{"compound": "PbSiC2", "space_group": "P3m1", "system": "(10-10)-plane biaxial strain: -1.5%", "method": "r2SCAN+rVV10", "remark": "without LO-TO splitting", "highest phonon wavenumber at q = 0 (without LO–TO splitting) [cm^-1]": 843}
{"compound": "wurtzite cadmium telluride", "space_group": "P6_3mc", "method": "PBE", "isotropic shear modulus μ (Hill approximation) [GPa]": 13.39, "Young's modulus E in the Hill approximation [GPa]": 35.71, "c11 [GPa]": 54.62, "c12 [GPa]": 28.79, "c13 [GPa]": 22.65, "measured": "CdTe (F-43m): shear modulus 14 GPa (polycrystal, 298 K), Young's modulus 38.4 GPa"}
{"compound": "Zr2TaTiSi4", "space_group": "Pm", "method": "PBEsol", "calculated band gap [eV]": 0.00}
{"compound": "Sn2BiNbO6", "system": "isolated sheet, strained +0.8% along both in-plane axes", "method": "HSE06", "ionization potential [eV]": 6.11}